First-principles data

Crystal, Space group, System, Method, Remark, Result
"TiCl4 adsorbed on TiN(111), with a full layer of O in the places of the next N", -, "coverage 1.08 per nm², intact", rev-vdW-DF2, not checked against measurements; an idealized termination, binding energy to the surface (negative if bound) -0.38 eV
decomposition of surface-bound CH3CH2CH2 to surface-bound CH3CHCH2 and hydrogen adatom on Ni(111), -, -, harmonic transition-state theory on rev-vdW-DF2, this method missed its lab check on barriers, "log10 k_fwd (s⁻¹) at 200 °C 12.1; log10 k_fwd (s⁻¹) at 300 °C 12.2; log10 k_fwd (s⁻¹) at 400 °C 12.3; log10 of the reverse rate constant in s⁻¹ at 300 °C, per site at unit coverages 8.0"
amorphous SiO2 with 4.1 OH per nm², -, "etch step (*O)SiF3 + HF(g) → *OH + SiF4(g) (HF breaking the last Si-O back bond; once the site has reacted with 2 HF), at a site where one Si atom starts bonded to F at 1.57, F at 1.57, F at 1.57, O at 1.59 Å, 1.45 nm² cell", HSE06-D3(BJ)//r2SCAN+rVV10, "r2SCAN+rVV10 missed its lab check on barriers; one patch of a glass that a learned potential made; one site of one small amorphous model; the surface is metastable, as it has a lower form", E(TS) − E(adsorbed state) 1.49 eV; transition-state energy relative to the separated reactants 0.76 eV; energy barrier of the back reaction from the adsorbed products 0.98 eV
Cl⁻ + CHBr2⁺ ion-pair channel of gas-phase CHClBr2 under electron impact, -, -, r2SCAN-D4//ωB97X-D3(BJ), not checked against measurements, 0 K thermochemical limit for the reaction 7.57 eV
bare Ru(0001), -, "reaction [C5H7O2]* + Ru(dmbd)(CO)3 → [C5H7O2]Ru(dmbd)(CO)2* + CO (Ru(dmbd)(CO)3 = tricarbonyl(2,3-dimethylbutadiene)ruthenium) at a full inhibitor layer of acetylacetone (enol) (bound by Hacac → C5H7O2* + ½ H2; 2.5 per nm²), less one molecule per cell,, 1.57 nm² cell", optB88-vdW//r2SCAN+rVV10, "not checked against measurements; from a constrained structure, not a true saddle; the products lie above the transition state; the top may be a constrained point on the way into the layer", transition-state energy relative to the separated reactants -0.43 eV
Co, Fm-3m, "free-standing 0.46 nm diameter [110] nanowire, 4 atoms per repeat, 300 K, current along the wire", RPBE on rescaled PBEsol geometries, not checked against measurements, ballistic conductance G with a rigid -0.2 eV shift of the Fermi level 3.30 G₀; ballistic conductance G with a rigid -0.1 eV shift of the Fermi level 3.63 G₀; ballistic conductance G with a rigid +0.1 eV shift of the Fermi level 4.02 G₀; ballistic conductance G with a rigid +0.2 eV shift of the Fermi level 3.14 G₀
the product complex of the gas-phase ligand exchange SiH2Cl2 + Al(N(CH3)2)3 → SiHCl2N(CH3)2 + AlH(N(CH3)2)2, -, singlet, r2SCAN-D4//ωB97X-D3(BJ), not checked against measurements, relative enthalpy ΔH at 298 K (isolated reactants taken as zero) -85.8 kJ/mol
NiAl(110) (clean surface), -, "N atom (bonded to 2 C and Zr; one of 2 alike) of intact adsorbed Zr(NMe2)4, areal coverage of 1.08 per square nanometer", r2SCAN ΔSCF on r2SCAN+rVV10 geometries, "its lab check passed, but had no case like this; the hole is probably overscreened in this small cell", Fermi-referenced N 1s XPS binding energy calibrated to a single measured peak 398.06 eV
single O2 molecule in an interstitial position in amorphous 1:2 In-Ga oxide, -, "site by a void, relaxed structure for q = 0: triplet O2, zero metal coordination on each O", DD-PBE0, "a learned potential made the glass; not checked against measurements, and a related check on crystals missed; one site in one model; includes a lasting rearrangement of the glass", effective Hubbard correlation energy U of the defect -0.10 eV
P-for-Si substitution at the Si-terminated CoSi2(111)/N-terminated TaN(0001) (WC-type) CSL interface, -, "solute at an Si site, 2.0 Å from the interface plane, 0.86 nm² of interface per solute atom, matching 7:12 surface unit cells, rotated 10.9°, TaN at -2.2% and -2.2% strain", r2SCAN, "not checked against measurements; an idealized interface, with no sites tried inside the TaN; a lower structure may exist; the clean interface may be only metastable", "segregation energy E_seg (zero: solute substituting in bulk CoSi2, negative: bound) -0.24 eV"
Mo, Im-3m, "He trapped at a vacancy, He next to 14 Mo", RPBE on rescaled r2SCAN geometries, not checked against measurements, "binding energy of interstitial helium to the vacancy excluding ZPE (positive for attraction) 3.69 eV; vacancy trap binding energy for the helium interstitial (attraction positive, r2SCAN ZPVE included) 3.71 eV"
polar orthorhombic (Pca21) HfO2 with Y on 12.5% of the cation sites and Nb on 12.5% of the cation sites, -, "unstressed, disorder represented by a single Hf24Y4Nb4O64 quasirandom cell", HSE06, -, "mean static dielectric constant at fixed strain 24.1; static dielectric constant for E ∥ a (long axis), clamped cell 20.5; static dielectric constant along b at fixed strain 26.2; static dielectric constant along the polar c axis at fixed strain 25.8"
gas-phase reaction LaCl2(NCO) → LaCl2 + NCO, -, -, a collision-limit estimate on PBE0-D3(BJ), not checked against measurements, log10 of an upper bound on the high-pressure rate constant in s⁻¹ at 200 °C -37.8; log10 of an upper bound on the high-pressure rate constant in s⁻¹ at 300 °C -28.1; log10 of an upper bound on the high-pressure rate constant in s⁻¹ at 400 °C -21.3
zincblende SiGe, -, "nitrogen replacing silicon, chemically ordered alloy, total spin moment of 0 μ_B in the +1 charge state and 1 μ_B in the 0 charge state", HSE06, "such barriers missed their lab check, and real ones can be far lower", "non-radiative electron-capture barrier by Marcus theory, starting from charge state +1 1.78 eV; classical activation energy for hole capture at charge 0, from the CC diagram 1.55 eV; Marcus activation energy for hole capture by the defect in charge state 0 1.52 eV"
cubic metallic rhodium (Rh), "Fm-3m, No. 225", "cobalt diffusion by exchange with a vacancy, substituting for Rh, as a complex with a vacant Rh site", optB86b-vdW on r2SCAN geometries, the same calculation in r2SCAN missed its lab check on differences between solutes, Q with thermal equilibrium vacancies 3.63 eV; Q at fixed vacancy concentration 1.59 eV
hexagonal ZrNiGa, "P-62m, No. 189", -, r2SCAN, not checked against measurements; the lattice has imaginary phonons at 295 K in one or more functionals, Zr s contribution to the projected density of states at the Fermi level 3 %; percentage Zr p character of the projected density of states at the Fermi level 3 %; Zr d contribution to the projected density of states at the Fermi level 45 %; Ni s contribution to the projected density of states at the Fermi level 1 %; percentage Ni p character of the projected density of states at the Fermi level 4 %; Ni d contribution to the projected density of states at the Fermi level 28 %
the reaction CH2C(CH)N* → CH2CCH* + N* on Ni/Si-terminated NiSi(010) (axes b < a < c), -, -, RPBE//rev-vdW-DF2, not checked against measurements, ΔEr (each adsorbed species calculated separately) -0.83 eV
hexagonal beryllium (Be), "P63/mmc, No. 194", "cleavage on the (10-11) plane, cut across the 1.43 Å interlayer gap", r2SCAN+rVV10 on r2SCAN geometries, not checked against measurements, relaxed work of separation W_sep in the 1×1 surface cell (both surfaces combined) 4.24 J/m^2; unrelaxed cleavage energy (total for both faces) 4.35 J/m^2; maximum traction under rigid separation (estimated at the r2SCAN peak-traction opening) 38.1 GPa
amorphous InGaZnO4 generated with a cooling rate of 3 K/ps, -, metal atom (of those within 4 Å) whose 1s level changes most at interstitial H (charge +1), HSE06 ΔSCF on r2SCAN geometries, not checked against measurements; a learned potential made the glass; some sites include a lasting rearrangement of the glass, "Ga 2p binding energy shift scatter (1σ, 5 sites where the selected atom is Ga) 0.29 eV; In 3d binding energy shift scatter (1σ, 15 sites where the selected atom is In) 0.26 eV"
a 5-atom Cu cluster on bare rutile TiO2(110), -, "lowest form found, unreacted with the surface", PBEsol, the same calculation in r2SCAN+rVV10 missed its lab check; depends on the slab's thickness, energy released per atom when isolated adatoms aggregate into the cluster (positive if exothermic) 0.67 eV; energy to remove one atom from the cluster as an isolated adatom 1.53 eV; energy per atom above the bulk-metal reference 1.26 eV; Eb = (E_slab + n E_atom − E_cluster/slab)/n 2.81 eV; energy cost of dividing into two surface-bound clusters with 3 and 2 atoms 1.45 eV
the Si vacancy on Si/Zr-terminated C49 ZrSi2(001), -, ideal cut, RPBE, the same calculation in r2SCAN missed its lab check on pure metals' adatoms; a lower path may exist; this ideal face wouldn't be stable in equilibrium, "migration barrier perpendicular to [100] 2.30 eV; activation energy Q for diffusion transverse to [100], formation plus migration, at exact stoichiometry and 300 °C 3.14 eV"
β-Si3N4(0001) surface with 6.0 NH2 and 6.0 NH groups per nm², -, "surface N atom (bonded to 2 Si, and to Si of the adsorbate; 1.3 Å below the adsorbate-free surface's top heavy atom) beside the adsorbed product of the step N-H* + N-SiH(NMe2)2* → (N)2SiH(NMe2)* + HNMe2 (earlier: SiH(NMe2)3 binds at N-H and loses NMe2 as HNMe2), areal coverage of 0.67 per square nanometer", HSE06 ΔSCF on r2SCAN+rVV10 geometries, "its lab check passed, but had no case like this; the product may have lower forms", "N 1s binding energy (referenced to the vacuum level of the adsorbate-free surface, calibrated to one measured line) 400.82 eV; ΔBE(N 1s) vs. the substrate peak 0.38 eV"
gaseous CrO2F2, -, name: difluorodioxochromium, ωB97M-V//ωB97X-D3(BJ), -, energy of the optimised anion relative to the vertically formed anion -0.61 eV
"aqueous conversion of [Hg(SO4)(H2O)5] (octahedral, singlet, ligand bound by 1 sulfuryl O) to [Hg(SO4)(H2O)4] (trigonal bipyramidal, singlet, ligand bound by 1 sulfuryl O)", -, "balanced by liquid water; ligand, in any protonation state: sulfate", ωB97M-V/SMD//B3LYP-D4 with no outer waters, not checked against measurements, change in standard Gibbs free energy at 25 °C 3.0 kJ/mol
CdI2-type hafnium disulphide, -, boron interstitial, HSE06, the guest may have taken a host atom's site, distance between B and its nearest neighbor S in the +3 charge state 1.84 Å
amorphous In-Zn oxide (In:Zn = 1:5), -, "O atom (bonded to 4 Zn at 1.92 to 2.12 Å) (the higher in coupling of 2 such), defect-free, quenched sample 1", r2SCAN, such values missed their lab check; a learned potential made the glass, NQCC C_Q for ¹⁷O 3.04 MHz; quadrupolar asymmetry parameter ηQ 0.46
otherwise hydrogen-terminated Si(110) surface, -, "reaction AsH2C(CH3)3(g) → AsHC(CH3)3* + H* (dissociative adsorption) at two top atoms that surface each other across a trough (bare Si and bare Si), lateral cell area of 1.25 nm²", HSE06-D3(BJ)//r2SCAN+rVV10, not checked against measurements; that state lies past the path's highest saddle, E_ads of the unreacted molecule (negative = bound) -1.42 eV
"pre-fluorinated wurtzite ZnO(10-10) (rearranged, F-bearing) that has lost 4.5 O/nm² and gained 2 F in place of each lost atom", -, A = 1.34 nm² per surface cell, r2SCAN+rVV10, "a rebuilt layer, which a real surface needn't reach", number of back bonds broken in the simulation cell 4
C–H bond cleavage in adsorbed cyclopentadienyl to give cyclo[CCHCHCHCH]* + H* on Co/Si-terminated CoSi2(110), -, -, r2SCAN+rVV10//rev-vdW-DF2, not checked against measurements, ΔEr (each adsorbed species calculated separately) 0.28 eV
"AlN(10-10), with one OH on each top Al and one H on each top N, after replacing 6.5 OH per nm² by Cl", -, "reaction OH(surface) + HCl(g) → Cl(surface) + H2O(g), 0.93 nm² cell", HSE06//r2SCAN+rVV10, not checked against measurements; the starting surface has a lower form, mean ΔE_rxn from zero up to this coverage -0.03 eV; average reaction energy from 4.3 per nm² to this coverage 0.11 eV
water-induced Si–F bond scission in the Si(SiH3)3–F cluster model of post-halogen-etch Si in aqueous media, -, "pure water, 3 explicit water molecules added, via the associative pathway", DLPNO-CCSD(T)/CBS//B3LYP-D4 plus ωB97M-V/SMD solvation, this method missed its lab check, "Gibbs energy of activation at 25 °C taken as the largest increase from the reactants or any preceding minimum 96.7 kJ/mol; log₁₀(k_TST/s⁻¹) per bond (pure H₂O, 25 °C) -4.1"
H3PO4-assisted Si-O hydrolysis step in aqueous etching of SiO2 (modeled by the Si(OSiH3)2(OH)-OSiH3 cluster), -, "explicit solvation by 3 further H2O, 1 mol dm⁻³ etchant, by an associative mechanism", r2SCAN-D4/SMD//B3LYP-D4, this method missed its lab check, Gibbs energy of activation at 25 °C taken as the largest increase from the reactants or any preceding minimum 57.1 kJ/mol; log10 of the Eyring rate constant per bond (s⁻¹) at 25 °C and 1 M etchant 2.8